Simulation summary

According to DFT-r2SCAN, F segregated at the Σ7 (321)[-111] symmetric tilt grain boundary in fcc Rh (one segregated atom for every 0.81 nm² of boundary) (remark: this method missed its lab check) has a solute segregation energy to the lowest-energy site from a substitutional site in bulk Rh (negative if bound) of -1.40 eV.